DFT results

* 4H-SiC(0001) with each top Si singly capped by H, 9.2 H per nm² of which are replaced by Br, reaction H(surface) + HBr(g) → Br(surface) + H2(g), 0.98 nm² slab cell: HSE06//r2SCAN+rVV10 (remark: r2SCAN+rVV10 missed its lab check on metals; a rebuilt layer, which a real surface needn't reach; on the hexagonally stacked one of this polytype's two terraces) average ΔE of reaction over the coverage range from zero to the present coverage -0.03 eV, ΔEr averaged over the coverage interval starting at 6.1 nm⁻² and ending at this coverage 0.80 eV
* F/O/Ir(111) with θ_O = 0.25 ML (fcc, 2×2) and 7.9 F nm⁻², reaction F(g) → F(surface), 1.02 nm² slab cell: RPBE//r2SCAN+rVV10 (remark: r2SCAN+rVV10 missed its lab check; a rebuilt layer, which a real surface needn't reach) average ΔE of reaction over the coverage range from zero to the present coverage -2.89 eV
* fluorinated rutile GeO2(110), with 5.6 terminal F and 5.6 bridging F per nm², after adsorbing 0.9 HF per nm², reaction HF(g) → HF(surface, split or whole), 1.07 nm² cell: rev-vdW-DF2//r2SCAN+rVV10 (remark: not checked against measurements; sensitive to the slab's thickness) average ΔE of reaction over the coverage range from zero to the present coverage -0.26 eV
* 21.7 O per nm² adsorbed on fully Cl-capped Ge(111) (one Cl on every topmost Ge), reaction 1/2 O2(g) → O(surface), 1.25 nm² slab cell: r2SCAN+rVV10 (remark: this method missed its lab check on metals; a rebuilt layer, which a real surface needn't reach) average ΔE of reaction over the coverage range from zero to the present coverage -2.54 eV, ΔEr averaged over the coverage interval starting at 14.4 nm⁻² and ending at this coverage -2.76 eV
* initially bare Si(111), with adatoms and rest atoms (2×2), after adsorbing 3.9 I per nm², reaction 1/2 I2(g) → I(surface), 1.53 nm² cell: r2SCAN+rVV10 (remark: this method missed its lab check on metals; a rebuilt layer, which a real surface needn't reach) average ΔE of reaction over the coverage range from zero to the present coverage -2.03 eV, ΔEr averaged over the coverage interval starting at 2.6 nm⁻² and ending at this coverage -1.92 eV
* rearranged clean β-Si3N4(0001) + 2.7 Cl(ads) per nm², reaction Cl(g) → Cl(surface), 1.50 nm² slab cell: HSE06//r2SCAN+rVV10 (remark: not checked against measurements; a rebuilt layer, which a real surface needn't reach; its edge-sharing tetrahedra may be unusually reactive) average ΔE of reaction over the coverage range from zero to the present coverage -3.36 eV
* initially bare GaAs(110), after adsorbing 11.8 Br per nm², reaction 1/2 Br2(g) → Br(surface), 1.35 nm² cell: RPBE//r2SCAN+rVV10 (remark: r2SCAN+rVV10 missed its lab check on metals; a rebuilt layer, which a real surface needn't reach) average ΔE of reaction over the coverage range from zero to the present coverage -0.97 eV, ΔEr averaged over the coverage interval starting at 8.9 nm⁻² and ending at this coverage -0.55 eV
* α-quartz SiO2(10-10) with 7.6 vicinal silanols per nm², after adsorbing 0.8 HCl per nm², reaction HCl(g) → HCl(surface, split or whole), 1.31 nm² slab cell: HSE06//r2SCAN+rVV10 (remark: not checked against measurements) average ΔE of reaction over the coverage range from zero to the present coverage -0.22 eV
* initially unpassivated GaN(10-10) with hydrogen adsorbed to an areal density of 2.0 atoms/nm², reaction H(g) → H(surface), 0.99 nm² slab cell: RPBE//r2SCAN+rVV10 (remark: not checked against measurements) average ΔE of reaction over the coverage range from zero to the present coverage -3.06 eV